{"compound": "MgSc2WTe6", "space_group": "P1", "method": "r2SCAN+rVV10", "heat of formation [eV per atom]": -0.91}
{"compound": "Au2VSb", "space_group": "Pmma, no. 51", "method": "r2SCAN+rVV10", "heat of formation [eV per atom]": -0.12}
{"compound": "YSi5", "space_group": "R-3m, no. 166", "method": "r²SCAN", "heat of formation [eV per atom]": -0.28}
{"compound": "Ni2Sb2Se5", "space_group": "I4/mmm, no. 139", "method": "r2SCAN+rVV10", "heat of formation [eV per atom]": -0.06}
{"compound": "Sc20Mn3Ni4", "space_group": "Amm2, no. 38", "method": "r²SCAN", "heat of formation [eV per atom]": -0.15}
{"compound": "PdF2-type MgF2", "method": "r2SCAN0", "heat of formation [eV per atom]": -3.87, "experimental value": "MgF2 (P42/mnm): formation enthalpy -1123.4 kJ/mol (298 K)"}
{"compound": "Mo4Fe4AlSi3", "space_group": "Pm, no. 6", "method": "r²SCAN", "heat of formation [eV per atom]": -0.23}
{"compound": "Y2Ni2Te3O12", "space_group": "C2/m, no. 12", "method": "r2SCAN+U", "heat of formation [eV per atom]": -1.79}
{"compound": "CuNiFeKrS4", "space_group": "P2_1/c, no. 14", "method": "r2SCAN+rVV10", "heat of formation [eV per atom]": -0.37}
{"compound": "CuW2O6", "space_group": "P-1, no. 2", "method": "r²SCAN", "heat of formation [eV per atom]": -2.01}
{"compound": "ZnGaPO", "space_group": "P2_1, no. 4", "method": "r2SCAN+rVV10", "heat of formation [eV per atom]": -1.05}
{"compound": "TaTcO4", "space_group": "I41md", "method": "HSE06", "heat of formation [eV per atom]": -2.28}
{"compound": "Mn2CuGa", "space_group": "Fm-3m, no. 225", "method": "r²SCAN", "heat of formation [eV per atom]": -0.14}
{"compound": "CrSnF7", "space_group": "P2/c", "method": "r2SCAN+U+rVV10", "heat of formation [eV per atom]": -2.80}
{"compound": "Mn3CoP3", "space_group": "C2/m", "method": "r2SCAN+rVV10", "heat of formation [eV per atom]": -0.53}
{"compound": "Y2PtSe5", "space_group": "P-3m1, no. 164", "method": "r2SCAN+rVV10", "heat of formation [eV per atom]": -1.39}
{"compound": "NiCoMoS4", "space_group": "R3m", "method": "r2SCAN+rVV10", "heat of formation [eV per atom]": -0.67}
{"compound": "WGaSi", "space_group": "Pbcm", "method": "r²SCAN", "heat of formation [eV per atom]": -0.08}
{"compound": "ZnBe2S3", "space_group": "P2_1, no. 4", "method": "r2SCAN+rVV10", "heat of formation [eV per atom]": -1.13}
{"compound": "Sb3Te5", "space_group": "P2/c, no. 13", "method": "r2SCAN+rVV10", "heat of formation [eV per atom]": -0.11}
{"compound": "PrH3", "space_group": "P2_13, no. 198", "method": "r²SCAN", "heat of formation [eV per atom]": -0.61}
{"compound": "NiGeRuO5", "space_group": "P-1", "method": "r2SCAN+U", "heat of formation [eV per atom]": -1.46}
{"compound": "Ru3P4", "space_group": "Pnma, no. 62", "method": "r2SCAN+rVV10", "heat of formation [eV per atom]": -0.56}
{"compound": "CdZn4O5", "space_group": "I-4", "method": "r²SCAN", "heat of formation [eV per atom]": -1.53}
{"compound": "elpasolite Cs2NaInCl6", "method": "HSEsol", "heat of formation [eV per atom]": -1.83}
{"compound": "La4CuP4O", "space_group": "R-3m, no. 166", "method": "r2SCAN+rVV10", "heat of formation [eV per atom]": -1.57}
{"compound": "ThCr2Si2-type BaPd2As2", "method": "r²SCAN", "heat of formation [eV per atom]": -0.83}
{"compound": "BaFeTe3", "space_group": "P-1", "method": "r²SCAN", "heat of formation [eV per atom]": -0.69}
{"compound": "Cm2CoB3", "space_group": "P6/mmm, no. 191", "method": "r²SCAN", "heat of formation [eV per atom]": -0.21}
{"compound": "Heusler Rh2MnGe", "space_group": "Fm-3m, no. 225", "method": "r²SCAN", "heat of formation [eV per atom]": -0.59}
{"compound": "Ir4B", "space_group": "Cmcm, no. 63", "method": "r²SCAN", "heat of formation [eV per atom]": 0.07}
{"compound": "Ge3Sb4", "space_group": "P2/m", "system": "no spin", "method": "r2SCAN+rVV10", "heat of formation [eV per atom]": 0.05}